Simulation summary

We ran DFT-r2SCAN on tetragonal YSc<sub>2</sub>Zr<sub>2</sub> (space group P4/mbm) and found that its unscreened plasma energy of the conduction electrons is 2.74 eV, its smallest principal value of unscreened ħω_p is 2.46 eV, its energy of the lowest plasmon mode is 8.35 eV, its −ε<sub>1</sub>/ε<sub>2</sub> at 633 nm is 0.04, its solar absorptance α<sub>s</sub> (opaque) is 42 % and its luminous transmittance T<sub>lum</sub> for a 10 nm thin film is 19 %. We ran DFT-r2SCAN on tetragonal LaCdAsO (space group P4/nmm) and found that its n(La 5d) per atom summed over filled states is 1.3, its occupied La 5d band center relative to the valence band maximum is -3.91 eV, its n(La 4f) per atom summed over filled states is 0.2, its occupied La 4f band center relative to the valence band maximum is -3.01 eV, its n(Cd 4d) per atom summed over filled states is 10 and its occupied Cd 4d band center relative to the valence band maximum is -9.09 eV. When orthorhombic GdOS (space group Cmce) is calculated with DFT-r2SCAN, the energy offset ΔE to the next same-spin valence band is 1.56 eV. When monoclinic Tl<sub>2</sub>Fe(SO<sub>4</sub>)<sub>2</sub>·6H<sub>2</sub>O (space group P2<sub>1</sub>/c) is calculated with r²SCAN+U, the total magnetic moment per atom is 0.1 Bohr magnetons per atom.